Computed values

Formula  Symmetry  Case  Theory  Remark  Result
the reaction Mo((CH3)3CN)2(N(CH3)2)2* → Mo((CH3)3CN)2(N(CH3)2)* + N(CH3)2* on Mo(110) precovered with 24.0 B per nm²  -  1.75 nm² cell  RPBE//rev-vdW-DF2  the search may have missed a lower arrangement of the layer  reaction barrier measured from the adsorbed reactant 0.29 eV; transition-state energy referenced to the vapor-phase reactant -0.33 eV; transition-state energy relative to that on the clean surface, both referenced to the gas phase -0.53 eV
bare ruthenium (0001) substrate  -  band of the antisymmetric Mo-F stretch of F bonded to Mo and Ru (mixed with the Ru-F stretch of F bonded to Mo and Ru; skeletal bend at Mo bonded to five F and three Ru; the lower in wavenumber of 2 such; one mode per cell) at the reacting site after the step MoF6 → MoF5* + F*, slab model with a cell area of 1.0 nm²  r2SCAN+rVV10  such values missed their lab check in r2SCAN+rVV10; the product may have lower forms  harmonic normal-mode frequency 336 cm⁻¹
H loss from SiH3N(CH3)2* to form SiH2N(CH3)2* and H* on the Si-terminated (111) facet of C54-type TiSi2 already bearing 13.2 F adatoms per nm²  -  periodic surface cell of 1.36 square nanometres  rev-vdW-DF2  this method missed its lab check on clean surfaces' barriers; the surface itself rearranges; the layer rearranges into a lower form than its reference; it may split as it lands; the layer has a lower arrangement that the search missed; the barrier may be too high, as the path starts above the reactants' lowest state; counts from the reactant's rearranged layer; the top may be too high, as its layer is in a higher form than the reactant's; the search may have missed a lower arrangement of the layer; may include a further rebuilding of the surface; the layer is metastable  reaction barrier measured from the adsorbed reactant 1.31 eV
amorphous ternary oxide containing gallium and zinc in a mole ratio of 2 to 1  -  O atom (neighbours Ga at 1.90 Å (which has 4 O), Ga at 1.90 Å (4 O), Ga at 2.01 Å (5 O), Zn at 2.22 Å (5 O); 2.72 Å from the defect) at an O vacancy (charge +2; the missing O was bonded to 2 Ga and 1 Zn; nearest metals Zn at 2.4 Å, Ga at 2.5 Å, Ga at 2.8 Å, Ga at 2.9 Å and Zn at 3.3 Å), broadening of 1 eV, energy axis shifted so the ZnO peak matches experiment  r2SCAN with half a core hole  not checked against measurements; a learned potential made the glass  O K-edge absorption cross section at the 1st of 3 peaks 1.11 Mb; oxygen K-edge photoabsorption cross section at peak 2 of 3 1.00 Mb; maximum cross-section of the 3rd of 3 peaks in the O K-edge absorption spectrum 1.15 Mb
amorphous In-Ga-Zn-O (In:Ga:Zn = 3:2:1)  -  Zn atom (neighbours O at 1.87, 1.91 and 2.06 Å; nearest metal Ga at 2.66 Å; 1.68 Å from the defect) at an O vacancy with one H 3.4 Å away (charge 0; as H on metal; the missing O was bonded to 1 Ga and 3 Zn; the metals nearest to the vacant site are Zn at 1.7 Å, Ga at 1.8 Å, Zn at 2.0 Å, In at 3.2 Å and Ga at 3.5 Å)  HSE06 on r2SCAN geometries  a learned potential made the glass; this form is never the stable one in HSE06  site-projected s spin magnetisation (PAW sphere) 0.036 electrons; α minus β p-electron population in the atom's PAW sphere 0.050 electrons; d contribution to the atomic spin moment inside the PAW sphere 0.018 electrons
cuprite dicopper oxide  -  Zn atom occupying a Cu lattice site next to an O vacancy, energetically preferred configuration in each charge state  r2SCAN  one charge would lose its carrier to a band; not checked against measurements  (0/-1) acceptor level above the valence band 1.00 eV; rate of change with pressure of E_T − E_V for the (0/-1) level 9 meV/GPa; pressure coefficient of E_C − ε(0/-1) 9 meV/GPa
α-cristobalite SiO2(101) slab with 4.9 single Si–OH groups per square nanometer of surface  -  reaction Al-O-H* + Sn(NMe2)4 → Al-O-Sn(NMe2)3* + HNMe2 (next cycle's ligand exchange; following O-H* + AlMe3 → O-AlMe2* + CH4 and then O-AlMe2* + H2O → O-AlMe(OH)* + CH4 and then O-AlMe(OH)* + H2O → O-Al(OH)2* + CH4; the grafted Al is bonded to one O and one OH of the surface), computational cell spanning 1.63 nm^2  HSE06-D3(BJ)//r2SCAN+rVV10  r2SCAN+rVV10 missed its lab check on barriers; a barrierless path may exist; a lower path may exist; the starting surface has a lower form  transition-state energy above the adsorbed reactants 0.27 eV; transition-state energy relative to the separated reactants -1.36 eV; reverse barrier height measured from the adsorbed product state 0.61 eV; overall barrier height including desorption, max(E_j − E_i) over all states i and later states j 0.69 eV
transition state of the gas-phase abstraction Sb(N(CH3)2)3 + CH3 → Sb(CH3NCH2)(N(CH3)2)2 + CH4  -  doublet PES  ωB97X-D3(BJ)  -  breaking C–H bond length 1.27 Å; MBO of the breaking C–H bond 0.61; d(C–H) of the forming bond 1.48 Å; Mayer's bond order for the nascent carbon-hydrogen bond 0.43
wurtzite aluminum nitride  P63mc  Ca atom occupying an Al lattice site next to a N vacancy, μ_tot(q = -1) = 1 μB, μ_tot(q = -2) = 0 μB  HSE06  such values missed their lab check  PL FWHM (0 K, hole capture, initial charge -2) 0.53 eV
amorphous HfO2 between Ti3AlC(001) electrodes  -  added O atom (bonded to 1 Al at 1.84 Å and 4 Ti at 2.03 to 2.08 Å; 4.0 Å into the electrode from the electrode's outer plane) at interstitial O (4.0 Å into the electrode from the electrode's outer plane) in a stack  PBEsol ΔSCF on r2SCAN geometries  atoms' shifts narrowly missed their lab check; one small model of the interface; the stack's own moments are left out  Fermi-level-referenced O 1s binding energy (calibrated with one measured line) 531.80 eV
Au_n cluster (n = 3) adsorbed on a 1T-phase PtSe2 monolayer  -  most stable configuration found, no reaction with the surface  rev-vdW-DF2  the same calculation in r2SCAN+rVV10 missed its lab check  energy gain per atom on clustering of isolated adatoms (positive if clustering is favorable) 0.61 eV; E_detach (one atom to an isolated adatom) 1.05 eV; excess energy per atom relative to the bulk metal 1.28 eV; cluster binding energy per atom with respect to atoms in vacuum (> 0 if bound) 2.09 eV
Ni dissolved interstitially in a-SiCN:H with 39% H  -  ensemble mean over amorphous models, lowest-energy site in each  PBEsol on r2SCAN geometries  not checked against measurements; the glass is a bond-switching model; this method may prefer other sites  (+2/+1) double donor level above the valence band 0.00 eV
P42/nmc-phase Hf0.5Zr0.5O2 with 3.12% Sr cation substitution, charge-compensated by vacancies on 1.56% of O sites, plus uncompensated vacancies on another 1.56% of O sites  -  cell and ions relaxed to zero stress, single Zr16Hf15SrO62 SQS cell  PBEsol  not checked against measurements; the tetragonal cell is distorted, and is tetragonal only on average  ⟨ε_∞⟩ 5.58
bare rhodium (111) substrate  -  band of the umbrella of CH3 bonded to Al and Rh (one mode per cell) at the reacting site after the step AlMe3 → AlMe2* + Me*, slab model with a cell area of 1.0 nm²  r2SCAN+rVV10  not checked against measurements; the product may have lower forms  IR intensity per cell with the field normal to the surface 0.3 km/mol
OH on the (111) surface of iridium precovered with 2.9 CH2CHCH2 species per nm²  -  periodic surface cell of 1.03 square nanometres  rev-vdW-DF2  this method missed its lab check on clean surfaces  formation energy with H2O(g) and H2(g) as reference states 0.11 eV; shift in adsorption energy vs. the clean surface (positive if weaker) -0.09 eV
hexagonal lanthanum(III) oxide  -  F atom occupying an O lattice site next to a La vacancy, charge -3, spin 1/2, on the O site with 4 La at a mean 2.39 Å, about Cs symmetry, nucleus: La with 7 O at 2.37 to 2.80 Å, 3.86 Å from the atom with the most spin  PBEsol on HSE06 geometries  -  integrated spin magnetization in the atom's Voronoi volume 0.075 electrons
hexafluorobutadiene adsorbed on the clean tantalum (110) surface  -  0.81 intact molecules per nm²  r2SCAN+rVV10  at best metastable, as a reacted form is lower in r2SCAN+rVV10  Bader charge on the adsorbate (net, positive for electron loss) -0.14 e; work function change upon adsorption -0.55 eV
Ti2AlN  P63/mmc  MAX phase, shear on the (0001) plane in the [1-100] direction, all other stress components relaxed  r2SCAN  -  minimum Ti–Al distance at maximum stress among atoms that are neighbors in the unstrained crystal 2.73 Å; length of the longest original Ti–Al bond at the stress maximum 3.20 Å; minimum Ti–N distance at maximum stress among atoms that are neighbors in the unstrained crystal 2.02 Å; length of the longest original Ti–N bond at the stress maximum 2.12 Å; shortest Al–Al bond length at peak stress among bonds present in the unstrained crystal 2.96 Å; length of the longest original Al–Al bond at the stress maximum 2.98 Å
L10 TiAl(101) / 7.2 Cl atoms per nm² / L10 TiAl(101) junction  -  stack order bottom → top, close-packed atomic rows parallel, both electrodes aligned  PBEsol + Landauer transport  the same calculation in r2SCAN missed its lab check on sharp joins of pure metals; an idealized interface; its magnetic state is unsure; a lower structure may exist  specific resistance, ↑ spin channel only 4.83 fΩ m²; spin-down specific resistance 4.83 fΩ m²
wurtzite gallium(III) nitride  P63mc  Mn atom occupying a Ga lattice site next to a S atom occupying a N lattice site, charge +1, spin 2, about Cs symmetry, nucleus: Ga with 4 N at 1.93 to 1.96 Å, 3.28 Å from the atom with the most spin, mean of 2 alike  PBEsol on HSE06 geometries  -  ⁶⁹Ga quadrupole coupling constant -5.90 MHz; integrated spin magnetization in the atom's Voronoi volume 0.014 electrons
reaction AlH3(N(CH3)3)* → AlH2(N(CH3)3)* + H* on Al-terminated RuAl(100) precovered with 2.5 Me-amd per nm²  -  1.61 nm² cell, Me-amd: N,N'-dimethylacetamidinate  RPBE//rev-vdW-DF2  -  reaction barrier measured from the adsorbed reactant 0.87 eV
Ni(CH3CH(CH3)NC(CH3)NC(CH3)CH3)(ads) on Ni2Al3(10-11) with outermost Al layer  -  -  r2SCAN+rVV10//rev-vdW-DF2  the same calculation in rev-vdW-DF2 missed its lab check  formation energy taking Ni(s), CH4(g), NH3(g) and H2(g) as the reference states 5.56 eV
amorphous In-Ga-Zn-O (In:Ga:Zn = 2:3:1)  -  O atom (bonded to 1 In and 3 Ga; 3.67 Å from the defect) at interstitial H (charge -1; as a hydroxyl; nearest metals Ga at 2.3 Å, In at 2.7 Å, In at 2.8 Å, In at 3.1 Å and Ga at 3.2 Å)  r2SCAN  such values missed their lab check; a learned potential made the glass; it may ionize in a larger cell; metals trap two of the electrons, and in HSE06 such forms are almost never as stable as charge +1  NQCC C_Q for ¹⁷O 3.32 MHz; quadrupolar asymmetry parameter η_Q 0.39
BN  F-43m  Be on B's site next to Mg on B's site, charge -1, spin 1/2, about Cs symmetry, nucleus: Mg with 4 N at 1.82 to 1.85 Å, part of the defect, 1.85 Å from the atom with the most spin  DD-PBE0 on HSE06 geometries  the isotropic part lacks core polarization  A_iso(²⁵Mg) 0.78 MHz; b(²⁵Mg) = (A∥ − a)/2 -4.03 MHz
reaction Ni(dmap)2* → Ni(CH3N(CH3)CH2C(CH3)O)(dmap)* + H* on Ni/Si-terminated NiSi(111) precovered with 2.6 Si per nm²  -  1.54 nm² cell, dmap: 1-dimethylamino-2-propoxide  harmonic transition-state theory on rev-vdW-DF2  this method missed its lab check on clean surfaces' barriers; the barrier may be too high, as the path starts above the reactants' lowest state; may be too fast, as any rise to the separated fragments isn't counted  log10 of the forward rate constant in s⁻¹ at 200 °C 3.4; log10 of the forward rate constant in s⁻¹ at 300 °C 5.1; log10 of the forward rate constant in s⁻¹ at 400 °C 6.3; log10 γ at 300 °C, γ = reaction probability per gas-surface collision 0.0
V_O defect in amorphous In-Y oxide, In/Y = 5/1  -  mean of 6 O sites each with 3 In nearest neighbours, E_F = E_CBM, ½O2 reference  HSE06  a learned potential made the glass; not checked against measurements  formation energy at charge +2 2.93 eV
diamond cubic silicon  -  Au at a substitutional site next to Sb at a substitutional site, charge 0, spin 1, about C3v symmetry, nucleus: Si with 3 Si at 2.31 to 2.35 Å and 1 Au at 2.39 Å, 2.39 Å from the atom with the most spin, mean of 3 alike  r2SCAN on HSE06 geometries  the ground state is unsure; the isotropic part lacks core polarization  isotropic hyperfine constant a(²⁹Si) -48.8 MHz; anisotropic ²⁹Si hyperfine constant b (A∥ = a + 2b) -14.4 MHz
bare monoclinic HfO2(001)  -  ordered monolayer of the phosphonic acid C6H6F9O3P (R-PO(OH)2 → RPO3H* + H*, R = 1H,1H,2H,2H-perfluorohexyl, H* on a surface anion)  optB88-vdW on rev-vdW-DF2 geometries  this kind of calculation missed its lab check; at one density or more, protons moved, so the layer isn't quite the equation's product; at one density or more, includes a rearrangement of the surface  grafting density σ with minimum energy per molecule (σ = 1.9, 2.53 or 3.79) 1.90 molecules/nm²
monoclinic HfO2(001) on amorphous SiO2  -  O atom (bonded to 4 Hf at 2.16 to 2.30 Å; 3.1 Å from the defect's centre; 5.2 Å into the monoclinic HfO2 from the interface) at interstitial H (charge +1; 5.6 Å into the monoclinic HfO2 from the interface) in a stack  PBEsol ΔSCF on HSE06 geometries  atoms' shifts narrowly missed their lab check; one small model of the interface  ΔBE (O 1s, same atom, with defect minus without) 0.28 eV; O 1s core-level shift in the initial-state approximation, with respect to the same atom in the absence of the defect 0.31 eV; ΔE_B^final(O 1s), screening term only, vs. the same atom without the defect -0.03 eV
glassy SiO_x at x = 1.5 (Si44O66 structural model)  -  reaction Si-O + H2 → Si-H + H-O of one molecule with one Si-O bond, at one 1.65 Å bond picked for a low product, with the attacked Si bonded to 2 O and 2 Si, and the leaving O to 2 Si at an angle of 153° to the bond  r2SCAN+rVV10  this method missed its lab check on reaction energies; the glass is a bond-switching model  Gibbs free energy of reaction at 25 °C with each gas at 1 bar 1.11 eV; Gibbs free energy of reaction at 400 °C with each gas at 1 bar 1.56 eV; Gibbs free energy of reaction at 900 °C with each gas at 1 bar 2.14 eV
amorphous In-Ga-Zn-O (In:Ga:Zn = 1:4:1)  -  Ga atom (bonded to 4 O at 1.84 to 1.89 Å) (the higher in coupling of 2 such), melt-quench model no. 3, without defects  r2SCAN  such values missed their lab check; a learned potential made the glass  ⁷¹Ga C_Q 13.3 MHz; quadrupolar asymmetry parameter η_Q 0.63
hydrogen interstitial defect in amorphous In-Ga-Sn oxide of metal composition In:Ga:Sn = 4:1:1  -  mean over sites, Fermi level at the conduction band minimum, against ½H2  HSE06  a learned potential made the glass; not checked against measurements  formation energy at charge +1 -1.23 eV; formation energy E_f of the -1 charge state (-1 state restricted to the hydride) 1.54 eV